DFT results

[SevenNet-0+D3(BJ) (machine-learned potential)] trigonal TiSnS4 (P-3m1), (0001)-plane biaxial strain: +1.6%, cell clamped out of plane (remark: without LO-TO splitting): highest Γ-point phonon frequency = 325 cm-1